Simulation summary

compound; symmetry; theory; result
SrCaGe2N4; I-4, No. 82; DFT (r2SCAN); "nearest-neighbour Ge–N distance 1.87 Å; nearest-neighbour Ca–N distance 2.46 Å; nearest-neighbour Sr–N distance 2.55 Å"
SrRhF6; P-1, No. 2; DFT (r2SCAN); "nearest-neighbour Rh–F distance 1.90 Å; nearest-neighbour Sr–F distance 2.64 Å"
Ta7In; Cmmm, No. 65; DFT (r2SCAN); "first-neighbor distance r(Ta–Ta) 2.82 Å; nearest-neighbour Ta–In distance 2.99 Å"
LaCuS2; Pnma, No. 62; DFT (r2SCAN); "nearest-neighbour Cu–S distance 2.30 Å; nearest-neighbour La–S distance 2.81 Å"
Hf3Ti3NiSb2; P-62m; DFT (r2SCAN); "nearest-neighbour Ti–Ni distance 2.50 Å; nearest-neighbour Hf–Ni distance 2.86 Å; nearest-neighbour Ti–Sb distance 2.90 Å"
Na6VH8; Fm-3m; DFT (r2SCAN); "nearest-neighbour V–H distance 1.90 Å; nearest-neighbour Na–H distance 2.33 Å"
Ni2InSe3; P-3m1, No. 164; DFT (r2SCAN); "nearest-neighbour Ni–Se distance 2.35 Å; nearest-neighbour Ni–In distance 2.75 Å"
CeRuSi; P4/nmm; DFT (r2SCAN); "nearest-neighbour Ru–Si distance 2.42 Å; nearest-neighbour Ce–Ru distance 3.05 Å"